Calculated properties

crystal, space group, theory, result
trigonal Br₆GeRbV, "P312, No. 149", r2SCAN+U+rVV10 shifted to the HSE06 gap, refractive index at long wavelengths 2.05; electronic permittivity 4.19; refractive index at 589 nm 1.75; birefringence at long wavelengths 0.210; birefringence at 589 nm 0.352; onset of direct absorption at 1 per μm 1.67 eV
monoclinic BiK₃Pu₂Se₆, "C2/m, No. 12", r2SCAN+rVV10 shifted to the HSE06 gap, refractive index at long wavelengths 2.31; electronic permittivity 5.34; refractive index at 589 nm 2.43; birefringence at long wavelengths 0.192; birefringence at 589 nm 0.252; onset of direct absorption at 1 per μm 2.83 eV
tetragonal Ge₂HgS₄, "I4/m, No. 87", r2SCAN+rVV10 shifted to the HSE06 gap, refractive index at long wavelengths 2.32; electronic permittivity 5.40; refractive index at 589 nm 2.53; birefringence at long wavelengths 0.214; birefringence at 589 nm 0.382; onset of direct absorption at 1 per μm 2.10 eV
SrSAt, C2/m, r2SCAN+rVV10 shifted to the HSE06 gap, refractive index at long wavelengths 2.10; electronic permittivity 4.42; refractive index at 589 nm 2.20; birefringence at long wavelengths 0.296; birefringence at 589 nm 0.395; Abbe number 14
orthorhombic PS₂SeTl, "Immm, No. 71", r2SCAN+rVV10 shifted to the HSE06 gap, refractive index at long wavelengths 2.59; electronic permittivity 6.68; refractive index at 589 nm 2.83; birefringence at long wavelengths 0.180; birefringence at 589 nm 0.207; onset of direct absorption at 1 per μm 2.37 eV
Na2Sr5Cl12, C2/m, r2SCAN+rVV10 shifted to the HSE06 gap, refractive index at long wavelengths 1.65; electronic permittivity 2.73; refractive index at 589 nm 1.67; birefringence at long wavelengths 0.016; birefringence at 589 nm 0.017; Abbe number 48
orthorhombic cesium lithium sulfate, "Pnma, No. 62", r2SCAN shifted to the HSE06 gap, refractive index at long wavelengths 1.56; electronic permittivity 2.43; refractive index at 589 nm 1.57; birefringence at long wavelengths 0.008; birefringence at 589 nm 0.009; Abbe number 79
monoclinic C₈H₁₇N₃O₄, "P2₁, No. 4", r2SCAN+rVV10 shifted to the HSE06 gap, refractive index at long wavelengths 1.57; electronic permittivity 2.46; refractive index at 589 nm 1.58; birefringence at long wavelengths 0.107; birefringence at 589 nm 0.113; Abbe number 61
rhombohedral CaIn₂O₆Pb, "R3, No. 146", r2SCAN shifted to the HSE06 gap, refractive index at long wavelengths 2.08; electronic permittivity 4.32; refractive index at 589 nm 2.18; birefringence at long wavelengths 0.059; birefringence at 589 nm 0.064; onset of direct absorption at 1 per μm 2.81 eV
monoclinic CaF₆Te, "C2/m, No. 12", r2SCAN shifted to the HSE06 gap with spin–orbit coupling, refractive index at long wavelengths 1.53; electronic permittivity 2.33; refractive index at 589 nm 1.55; birefringence at long wavelengths 0.001; birefringence at 589 nm 0.001; Abbe number 29
Rb2Zn3GeP4, C222, r2SCAN shifted to the HSE06 gap, refractive index at long wavelengths 2.79; electronic permittivity 7.76; refractive index at 589 nm 3.04; birefringence at long wavelengths 0.314; birefringence at 589 nm 0.496; onset of direct absorption at 1 per μm 1.56 eV
orthorhombic MgMnO₂, "Pmmn, No. 59", r2SCAN+U shifted to the HSE06 gap, refractive index at long wavelengths 1.89; electronic permittivity 3.58; refractive index at 589 nm 1.92; birefringence at long wavelengths 0.037; birefringence at 589 nm 0.042; Abbe number 37
tetragonal As₂Ca₂KRb, "P4mm, No. 99", r2SCAN+rVV10 shifted to the HSE06 gap, refractive index at long wavelengths 2.36; electronic permittivity 5.58; refractive index at 589 nm 2.69; birefringence at long wavelengths 0.034; birefringence at 589 nm 0.037; onset of direct absorption at 1 per μm 2.40 eV
tetragonal CrF₆Ti, "I4/mmm, No. 139", r2SCAN+U shifted to the HSE06 gap, refractive index at long wavelengths 1.64; electronic permittivity 2.68; refractive index at 589 nm 1.72; birefringence at long wavelengths 0.051; birefringence at 589 nm 0.013; onset of direct absorption at 1 per μm 2.73 eV
Ga2AlTe3, C2/m, r2SCAN+rVV10 shifted to the HSE06 gap, refractive index at long wavelengths 2.91; electronic permittivity 8.45; refractive index at 589 nm 3.33; birefringence at long wavelengths 0.067; birefringence at 589 nm 0.095; onset of direct absorption at 1 per μm 1.97 eV
Sr8Cr3N8, C2/m, r2SCAN shifted to the HSE06 gap, refractive index at long wavelengths 3.55; electronic permittivity 12.6; refractive index at 589 nm 2.58; birefringence at long wavelengths 0.880; birefringence at 589 nm 0.511; onset of direct absorption at 1 per μm 0.55 eV
tetragonal CaF₈Na₂Th, "I-4m2, No. 119", r2SCAN shifted to the HSE06 gap, refractive index at long wavelengths 1.47; electronic permittivity 2.15; refractive index at 589 nm 1.47; birefringence at long wavelengths 0.005; birefringence at 589 nm 0.005; Abbe number 93
rhombohedral Ba₇Nb₄O₂₁Ti₂, "R-3m, No. 166", r2SCAN shifted to the HSE06 gap, refractive index at long wavelengths 2.15; electronic permittivity 4.62; refractive index at 589 nm 2.21; birefringence at long wavelengths 0.102; birefringence at 589 nm 0.113; Abbe number 26
cubic CaCu₃O₁₂Pt₄, "Im-3, No. 204", r2SCAN shifted to the HSE06 gap, refractive index at long wavelengths 2.95; electronic permittivity 8.68; refractive index at 589 nm 3.51; onset of direct absorption at 1 per μm 2.22 eV; calculated onset above band gap 0.21 eV; onset of direct absorption at 10 per μm 2.42 eV
La2ONAt, C2/m, r2SCAN+rVV10 shifted to the HSE06 gap, refractive index at long wavelengths 2.34; electronic permittivity 5.50; refractive index at 589 nm 2.46; birefringence at long wavelengths 0.156; birefringence at 589 nm 0.197; Abbe number 15
orthorhombic Cl₂FeO₂Sc, "Pmm2, No. 25", r2SCAN+U+rVV10 shifted to the HSE06 gap, refractive index at long wavelengths 1.99; electronic permittivity 3.95; refractive index at 589 nm 2.06; birefringence at long wavelengths 0.109; birefringence at 589 nm 0.133; Abbe number 17
rhombohedral AgCl₆IrK₂, "R-3, No. 148", r2SCAN+rVV10 shifted to the HSE06 gap, refractive index at long wavelengths 2.01; electronic permittivity 4.03; refractive index at 589 nm 2.10; birefringence at long wavelengths 0.022; birefringence at 589 nm 0.024; onset of direct absorption at 1 per μm 2.87 eV
hexagonal CCsO₅Pu, "P6₃/mmc, No. 194", r2SCAN shifted to the HSE06 gap, refractive index at long wavelengths 1.68; electronic permittivity 2.82; refractive index at 589 nm 1.70; birefringence at long wavelengths 0.149; birefringence at 589 nm 0.155; Abbe number 65
monoclinic Ca₂CrNbO₆, "P2₁/c, No. 14", r2SCAN+U shifted to the HSE06 gap, refractive index at long wavelengths 2.15; electronic permittivity 4.61; refractive index at 589 nm 2.21; birefringence at long wavelengths 0.010; birefringence at 589 nm 0.011; Abbe number 25